| compound | theory | remark | result |
|---|---|---|---|
| the reaction cyclo[C(CH2CH3)(SiI2)CHCHCHCH]* → (EtCp)* + SiI2* on Si-terminated IrSi(011) (axes b < a < c) | rev-vdW-DF2 | this method missed its lab check; a lower path, on which other bonds change too, may exist | intrinsic activation energy of the surface step, from the adsorbed reactant 1.00 eV |
| splitting of SiH3SiH2SiH2* into SiH2SiH2* and SiH3* on the TaSi2(10-12) surface with silicon as the outermost layer | optB88-vdW//rev-vdW-DF2 | the same calculation in rev-vdW-DF2 missed its lab check | intrinsic activation energy of the surface step, from the adsorbed reactant 0.44 eV |
| splitting of SiBr2CH3* into CH3* and SiBr2* on the NbSi2(10-12) surface with silicon as the outermost layer | RPBE//rev-vdW-DF2 | - | intrinsic activation energy of the surface step, from the adsorbed reactant 1.03 eV |
| cyclo[C(CCH2)CCHCHCH]* → cyclo[C(CCH)CCHCHCH]* + H* on Ni/Si-terminated NiSi(111) | RPBE//rev-vdW-DF2 | - | intrinsic activation energy of the surface step, from the adsorbed reactant 0.92 eV |
| dissociation of adsorbed H2 into 2 adsorbed H atoms on Rh(111) | rev-vdW-DF2 | this method missed its lab check; it probably has a faster way to split | intrinsic activation energy of the surface step, from the adsorbed reactant 0.02 eV; energy of the activated complex relative to the reactant in the gas phase -0.45 eV |
| the reaction CHCCHCCCHCO* → CHCCHCCCH* + CO* on Ru(10-11) | RPBE//rev-vdW-DF2 | - | intrinsic activation energy of the surface step, from the adsorbed reactant 0.92 eV |
| the reaction CH3CC* → CH3C* + C* on Si-terminated Mo3Si(110) | optB88-vdW//rev-vdW-DF2 | the same calculation in rev-vdW-DF2 missed its lab check | intrinsic activation energy of the surface step, from the adsorbed reactant 1.58 eV |
| the reaction CH3N(CH2)NH2* → CH3NCH2* + NH2* on Mo(110) | RPBE//rev-vdW-DF2 | - | intrinsic activation energy of the surface step, from the adsorbed reactant 0.33 eV |